Computed values

When NbWS3Se in C2/m is calculated with optB88-vdW (remark: doubtful), the density of states within about 0.4 eV of the Fermi level is 0.469 states/eV per atom.
When AlB7N6P2 in Pm (at 1 gigapascals) is calculated with GFN1-xTB (tight binding), the density of states within about 0.4 eV of the Fermi level is 0.180 states/eV per atom.
We ran r2SCAN meta-GGA on Ta5V2C6Si in R3m (under biaxial strain of +1% in the (0001) plane) and found that its density of states within about 0.4 eV of the Fermi level is 0.452 states/eV per atom, its energy relative to the unstrained cell is 3.677 meV/atom and its mean in-plane stress, positive in tension is 5.186 GPa.
We ran DFT-LDA on TaSn4S9Se in P3m1 and found that its density of states within about 0.4 eV of the Fermi level is 0.143 states/eV per atom.
We ran DFT (PBE) on ordered Si3.5Ge1.5C2 in Imm2 and found that its density of states within about 0.4 eV of the Fermi level is 0.149 states/eV per atom.
When TaCrN2 in P3m1 (NM calculation) is calculated with SCAN, the density of states within about 0.4 eV of the Fermi level is 0.560 states/eV per atom.
When Fe5CoS6 in P-3m1 (fixed Fe5CoSe6 cell) is calculated with DFT (PBEsol), the density of states within about 0.4 eV of the Fermi level is 1.232 states/eV per atom, the spin polarisation near the Fermi level is -40.27 % and the largest spin moment on one atom is 2.904 μB.
When HfTi5N6 in P2/m (-3.6% biaxial strain in the (001) plane) is calculated with MS2, the density of states within about 0.4 eV of the Fermi level is 0.364 states/eV per atom, the energy relative to the unstrained cell is 47.56 meV/atom and the mean in-plane stress, positive in tension is -21.85 GPa.
When TaWMo2S8 in Pmm2 (+1.2% strain applied along the [100] axis) is calculated with GFN1-xTB (tight binding), the density of states within about 0.4 eV of the Fermi level is 0.273 states/eV per atom, the energy relative to the unstrained cell is 1.211 meV/atom and the uniaxial stress, positive in tension is 1.740 GPa.
When WFeCu2Sb2 in P4mm (+4.5% uniaxial strain along [110], other dimensions held) is calculated with DFT (PBEsol) (remark: doubtful: the average over energy may be far from the value at the Fermi level itself, and can even change the other way), the density of states within about 0.4 eV of the Fermi level is 0.751 states/eV per atom.
When HfNbV2O8 in P2 is calculated with DFT (PBEsol), the density of states within about 0.4 eV of the Fermi level is 0.442 states/eV per atom, the spin polarisation near the Fermi level is 95.20 % and the largest spin moment on one atom is 1.461 μB.
When ZrTi5N6 in C2/m is calculated with DFT (PBE), the density of states within about 0.4 eV of the Fermi level is 0.432 states/eV per atom.
We ran DFT (PBE) on WPtSi in Amm2 (fixed WNiSi cell) and found that its density of states within about 0.4 eV of the Fermi level is 0.473 states/eV per atom.
When TaNbSeSTe2 in P3m1 is calculated with rev-vdW-DF2, the density of states within about 0.4 eV of the Fermi level is 0.761 states/eV per atom.
When Li2Mn3GaO8 in R-3m (shear strain of +1.5% between the [11-20] and [0001] directions) is calculated with r2SCAN meta-GGA, the density of states within about 0.4 eV of the Fermi level is 0.215 states/eV per atom, the spin polarisation near the Fermi level is -64.39 %, the largest spin moment on one atom is 2.565 μB, the energy relative to the unstrained cell is 0.549 meV/atom and the shear stress is 1.077 GPa.
We ran DFT (PBEsol) on Nb3CN2 in P-3m1 and found that its density of states within about 0.4 eV of the Fermi level is 0.429 states/eV per atom.
We ran DFT (PBEsol) on Ti3Ta3Al2C4 in P3m1 and found that its density of states within about 0.4 eV of the Fermi level is 0.359 states/eV per atom.
When NbW2MoS8 in Pmm2 (under biaxial strain of +3% in the (010) plane) is calculated with r²SCAN+D3(BJ), the density of states within about 0.4 eV of the Fermi level is 0.210 states/eV per atom, the energy relative to the unstrained cell is 27.09 meV/atom and the mean in-plane stress, positive in tension is 7.823 GPa.
When ZrNb4VN6 in P3m1 (at 4 gigapascals) is calculated with DFT (PBE), the density of states within about 0.4 eV of the Fermi level is 0.524 states/eV per atom.
We ran PBE+D3(BJ) on TaWMo2Se8 in Cm (+2.25% strain applied along the [001] axis) (remark: doubtful) and found that its density of states within about 0.4 eV of the Fermi level is 0.266 states/eV per atom.
We ran DFT (PBE) on MnNbS4 in Amm2 (under biaxial strain of +2.4% in the (100) plane) (remark: doubtful) and found that its density of states within about 0.4 eV of the Fermi level is 0.439 states/eV per atom.
When Cu3Au-type MnZn3 (NM calculation) is calculated with DFT (PBEsol) (remark: doubtful), the density of states within about 0.4 eV of the Fermi level is 0.922 states/eV per atom.
When NbW3S7Se in Pm is calculated with LAK (remark: doubtful), the density of states within about 0.4 eV of the Fermi level is 0.215 states/eV per atom.
When YbC6 in P63/mmc is calculated with DFT (PBEsol) (remark: doubtful), the density of states within about 0.4 eV of the Fermi level is 0.333 states/eV per atom.